wurtzite gallium mononitride (space group P6<sub>3</sub>mc), complex of a vacancy on the Ga sublattice and substitutional Fe on the Ga site (VGa–FeGa), total magnetization (μB): 2 for q = 0, 3 for q = -1 | HISS + one-dimensional multiphonon theory with HSE06 coupling (remark: the spin is unsure; may be a broken-symmetry spin state; from an extrapolated curve; other routes probably dominate; such values missed their lab check badly, and real capture can be far faster) | direct multiphonon capture cross-section at 300 K (electron capture at charge 0): 1.6e-24 cm² | direct multiphonon capture cross-section at 300 K (hole capture at charge -1): 1.1e-18 cm²